r2SCAN predicts that Zn4P6N12S (space group I-43m) (remark: signs depend on the cell's orientation) has a Pockels coefficient (r41) of -0.81 pm/V.
r2SCAN and r2SCAN+rVV10 gives Li2Pt(OH)6 (lithium hexahydroxoplatinate(IV)) (space group P-3) an electronic permittivity of 3.43, an ionic permittivity of 4.78, a refractive index of 1.85, a birefringence of 0.087, a reflectance below the gap of 0.089 and an electronic polarisability of 11.6 Å³ per formula unit.